{"compound": "V4Mn5O12", "space_group": "C2/c, #15", "method": "r2SCAN+U", "calculated band gap [eV]": 0.56}